Computed values

Y2ScInN4 in Cmmm, -2.4% biaxial strain in the (001) plane
functional: PBE0
computed band gap: 2.52 eV